r2SCAN+rVV10 run on short-circuited Pt(001)/BaTiO₃(001)/Pt(001) capacitor with a tetragonal P4mm film, 17 cation planes thick, ending in BaO, at -3% biaxial strain, fcc Pt strained to fit the film, single domain, at the interface that the polarization points toward (remark: not checked against measurements; an interface reacted) finished: film–electrode spacing, measured from the outermost cations to the first electrode plane = 3.09 Å, corrugation of the electrode plane nearest the film = 0.03 Å, total Bader charge in the interface-side half of the electrode slab = -2.44 e/nm², mean O Bader charge (outermost O sites of the film) = -1.25 e, furthest extent of the film's oxygen beyond its last cation layer towards the electrode = -0.34 Å